First-principles data

| formula | space group | system | functional | result |
|---|---|---|---|---|
| MoEu₂KO₆ | C2/m | - | r2SCAN meta-GGA | nearest-neighbour Mo–O distance 1.78 Å; nearest-neighbour Eu–O distance 2.28 Å; nearest-neighbour K–O distance 2.60 Å |
| vasilite (Pd₁₆S₇) | - | - | r2SCAN meta-GGA | DOS at the Fermi level 0.68 per eV per atom |
| Ir₃MnNp₂ | R3̄m | - | r2SCAN meta-GGA | Np spin moment magnitude (with SOC) 3.36 μB; Mn spin moment magnitude (with SOC) 3.46 μB; Ir spin moment magnitude (with SOC) 0.22 μB; total spin mag. moment incl. SO coupling 3.54 μB per formula unit |
| CeLi₃S₃ | R3̄ | - | r2SCAN shifted to the HSE06 gap | refractive index for 589 nm light polarised normal to the c axis 1.99; index of refraction for c-polarized light (589 nm) 2.00 |
| A-site-ordered perovskite Fe₄Cu₃EuO₁₂ | - | - | r2SCAN+U | pressure derivative of the band gap -4.6 meV/GPa; calculated band-gap deformation potential dE_g/d ln V 0.94 eV; calculated derivative of the smallest direct gap with respect to ln V 1.06 eV; slope of ln(magnetic moment) vs. ln(volume) 0.14; K 206 GPa |
| Cd₃HgO₄ | Pmn2₁ | - | r2SCAN meta-GGA | K/G 8.22; longitudinal sound velocity 3.82 km/s; transverse elastic wave velocity vt 1.24 km/s; average acoustic velocity 1.41 km/s; θ_Debye 164 K; minimum phonon thermal conductivity 0.54 W m-1 K-1 |
| Zn₄Th | I4/mmm | - | r2SCAN meta-GGA | ρλ along the worst axis 13.0 ×10⁻¹⁶ Ω m² |
| Sn₂Co₂Ba | C2/c | - | r2SCAN meta-GGA | plasma frequency 2.22 eV; rms band velocity at the Fermi level 3.18 ×10⁵ m/s; product of resistivity and mean free path 34.0 ×10⁻¹⁶ Ω m²; plasma frequency along the direction where it is lowest 1.37 eV; largest principal plasma frequency 2.76 eV; resistivity × MFP along the best axis 22.5 ×10⁻¹⁶ Ω m² |
| Tl₅Lu₃ | Cmcm | - | r2SCAN meta-GGA | imaginary part of the interband dielectric function at 3 eV 13; imaginary part of the interband dielectric function at 5 eV 6.6 |
| AlIrMg | P6̄2m | recoil-free γ-ray resonance absorption by iridium-193 | r2SCAN meta-GGA | site-averaged isomer shift δIS (rel. to Ir metal) 1.60 mm/s |
| Cu2MgS2 | P-3m1 | - | r2SCAN meta-GGA | energy above the convex hull 61 meV atom⁻¹; cohesive energy per atom 3.83 eV atom⁻¹; ρ 4.63 g/cm3 |
| LaFeO₄ | P1̄ | - | r2SCAN+U shifted to the HSE06 gap | n (λ = 589 nm, E at 29° to b) 2.01; 589 nm index of refraction with vibration direction nearly normal to (001) 2.21; principal refractive index at 589 nm (53° from a) 2.28 |